Computed values

According to r2SCAN ΔSCF on r2SCAN+rVV10 geometries, a surface Zr atom (bonded to 6 O, and to Cl of the adsorbate; 1.3 Å below the adsorbate-free surface's top heavy atom) beside reacted HCl (split into Cl (on Zr) and H (on O)) on clean monoclinic ZrO2(-111) surface (0.75 nm⁻² coverage) (remark: its lab check passed, but had no case like this; other products may be lower; less sure for a transition metal in a compound) has a Zr 3d5/2 binding energy shift relative to the substrate peak of 0.07 eV, a Zr 3d5/2 CLS in the initial-state approximation, relative to the substrate peak of 0.04 eV and a core-hole screening contribution to the Zr 3d5/2 BE shift relative to the substrate signal of 0.03 eV.